Calculations on hole-type charge carriers in magnesium hafnium fluoride (MgHfF6) [R-3, no. 148] with r2SCAN with spin–orbit coupling (remark: The holes are so heavy that they may hop rather than move in bands, which the calculation assumes) yield a maximum power factor divided by relaxation time at 300 K of 29 ×10¹⁰ W/(m K² s), a maximum power factor divided by relaxation time at 600 K of 36 ×10¹⁰ W/(m K² s) and a maximum power factor divided by relaxation time at 900 K of 38 ×10¹⁰ W/(m K² s).

Calculations on electrons in Ba3Zn2As4 [C2/m] with r2SCAN with spin–orbit coupling (remark: The undoped crystal's own electrons and holes change the coefficient by 10 μV/K or more up to 10²⁰ per cm³ at 300 K, up to 10²⁰ at 600 K and up to 10²⁰ at 900 K, and the second set's often at heavier doping and lower temperature too. Those values hang on the overlap, and on giving electrons and holes the same relaxation time. r2SCAN can close a real gap. HSE06 gives these bands no gap) yield a maximum power factor divided by relaxation time at 300 K of 3.1 ×10¹⁰ W/(m K² s), a maximum power factor divided by relaxation time at 600 K of 5.0 ×10¹⁰ W/(m K² s) and a maximum power factor divided by relaxation time at 900 K of 7.7 ×10¹⁰ W/(m K² s).